Simulation summary

Calculations on Mg incorporated on the Hf sublattice neighboring Nb incorporated on the Hf sublattice in m-hafnium oxide with r2SCAN meta-GGA (remark: the host may rearrange around Mg_Hf–Nb_Hf(+1)) yield an association energy (Mg_Hf[0] + Nb_Hf[1+] → (Mg_Hf–Nb_Hf)[1+], positive = bound) of 0.23 eV.
Calculations on B incorporated on the Si sublattice neighboring antisite Si on the N sublattice in beta-silicon nitride [P6₃/m] with PBE0 (remark: B_Si–Si_N(0) can rearrange into a lower defect; B_Si–Si_N can rearrange into a lower defect) yield an association energy (B_Si[1-] + Si_N[1+] → (B_Si–Si_N)[0], positive = bound) of 1.72 eV.
With HSE06 hybrid DFT, we obtain for Ca on Al's site next to O on N's site in wurtzite AlN [P63mc] an association energy (Ca_Al[0] + O_N[1+] → (Ca_Al–O_N)[1+], positive = bound) of 0.94 eV and an association energy (Ca_Al[1-] + O_N[1+] → (Ca_Al–O_N)[0], positive = bound) of 1.45 eV.
With HSE06 hybrid DFT, we obtain for Cl incorporated on the O sublattice neighboring H at an interstitial site in sapphire (alumina) an association energy (Fermi level in the middle of the gap, positive = bound) of 0.29 eV and an association energy (neutral defects, positive = bound) of 4.04 eV.
With HSE06 hybrid DFT, we obtain for Mg incorporated on the Zr sublattice neighboring Sr incorporated on the Zr sublattice in monoclinic zirconia [P2₁/c] (remark: the host may rearrange around Mg_Zr–Sr_Zr(0); the host may rearrange around Mg_Zr(+2); the host may rearrange around Sr_Zr(+2)) an association energy (Fermi level at the host's own trapped hole's level, positive = bound) of 0.03 eV.
Calculations on As incorporated on the N sublattice neighboring a Ga vacancy in GaN (gallium nitride) with HSE06 hybrid DFT (remark: As_N–v_Ga(0) can rearrange into a lower defect; As_N–v_Ga can rearrange into a lower defect) yield an association energy (As_N[0] + V_Ga[0] → (As_N–V_Ga)[0], positive = bound) of 4.01 eV.
Calculations on Ga incorporated on the Zn sublattice neighboring Li incorporated on the Zn sublattice in ZnO (zinc oxide) with HSE06 hybrid DFT (remark: Li_Zn probably holds its hole too weakly here) yield an association energy (Fermi level in the middle of the gap, positive = bound) of 0.54 eV and an association energy (Fermi level at the conduction band minimum, positive = bound) of 0.54 eV.
Calculations on C on Si's site next to a vacancy of O in α-quartz SiO2 [P3221] with HSE06 hybrid DFT (remark: C_Si–v_O(+2) may not be converged) yield an association energy (C_Si[0] + V_O[2+] → (C_Si–V_O)[2+], positive = bound) of 3.25 eV.
Calculations on La incorporated on the Hf sublattice neighboring Mg incorporated on the Hf sublattice in monoclinic ordered Hf₀.₅Zr₀.₅O₂ [Pc] (ordered alloy phase) with PBE0 yield an association energy (La_Hf[1-] + Mg_Hf[2-] → (La_Hf–Mg_Hf)[3-], positive = bound) of -0.16 eV.
With r2SCAN meta-GGA, we obtain for Mg on Si's site next to Sc on Si's site in 4H-SiC [P63mc] an association energy (Mg_Si[1+] + Sc_Si[0] → (Mg_Si–Sc_Si)[1+], positive = bound) of -0.03 eV, an association energy (Mg_Si[0] + Sc_Si[0] → (Mg_Si–Sc_Si)[0], positive = bound) of 0.14 eV, an association energy (Mg_Si[0] + Sc_Si[1-] → (Mg_Si–Sc_Si)[1-], positive = bound) of 0.04 eV, an association energy (Mg_Si[1-] + Sc_Si[1-] → (Mg_Si–Sc_Si)[2-], positive = bound) of -0.30 eV and an association energy (Mg_Si[2-] + Sc_Si[1-] → (Mg_Si–Sc_Si)[3-], positive = bound) of -0.91 eV.
Calculations on Ge on Si's site next to N on Si's site in diamond cubic Si [Fd-3m] with HSE06 hybrid DFT yield an association energy (Fermi level at the valence band maximum, positive = bound) of 0.02 eV, an association energy (Fermi level in the middle of the gap, positive = bound) of 0.16 eV, an association energy (Fermi level at the conduction band minimum, positive = bound) of 0.21 eV and an association energy (neutral defects, positive = bound) of 0.16 eV.
With HSE06 hybrid DFT, we obtain for Ca incorporated on the Ga sublattice neighboring Mg incorporated on the Ga sublattice in β-gallium oxide [C2/m] an association energy (Ca_Ga[0] + Mg_Ga[0] → (Ca_Ga–Mg_Ga)[0], positive = bound) of 0.18 eV, an association energy (Ca_Ga[1-] + Mg_Ga[0] → (Ca_Ga–Mg_Ga)[1-], positive = bound) of -0.09 eV and an association energy (Ca_Ga[1-] + Mg_Ga[1-] → (Ca_Ga–Mg_Ga)[2-], positive = bound) of -0.46 eV.
With PBE0, we obtain for a vacancy of N next to interstitial H in BN [F-43m] (remark: v_N–H_i can rearrange into a lower defect; v_N can rearrange into a lower defect) an association energy (V_N[1+] + Hᵢ[0] → (V_N–Hᵢ)[1+], positive = bound) of 4.06 eV and an association energy (V_N[1+] + Hᵢ[1-] → (V_N–Hᵢ)[0], positive = bound) of 4.64 eV.
Calculations on As incorporated on the Ge sublattice neighboring a Ge vacancy in tetragonal germanium dioxide with r2SCAN meta-GGA (remark: As_Ge–v_Ge can rearrange into a lower defect; v_Ge can rearrange into a lower defect) yield an association energy (As_Ge[1+] + V_Ge[3-] → (As_Ge–V_Ge)[2-], positive = bound) of 1.52 eV.
Calculations on a N vacancy neighboring a Si vacancy in sinoite (disilicon dinitride oxide) with HSE06 hybrid DFT (remark: v_N–v_Si can rearrange into a lower defect; v_N can rearrange into a lower defect; a lower state of v_Si(+1) may be missing; v_Si can rearrange into a lower defect) yield an association energy (V_N[1+] + V_Si[1+] → (V_N–V_Si)[2+], positive = bound) of 1.89 eV.
Calculations on N incorporated on the As sublattice neighboring an As vacancy in GaAs (gallium arsenide) with HSE06 hybrid DFT (remark: N_As–v_As can rearrange into a lower defect; v_As can rearrange into a lower defect) yield an association energy (Fermi level at the valence band maximum, positive = bound) of 0.20 eV, an association energy (Fermi level in the middle of the gap, positive = bound) of 0.17 eV, an association energy (Fermi level at the conduction band minimum, positive = bound) of 0.21 eV and an association energy (neutral defects, positive = bound) of 0.29 eV.